Simulation summary

1. In4TeSe2S, sheet: revPBE+D3(BJ) (remark: doubtful: it includes the strain energy of another functional's geometry) alloy formation energy referenced to the corresponding In<sub>4</sub>Se<sub>3</sub>S and In<sub>4</sub>Te<sub>3</sub>S sheets 1.068 meV per atom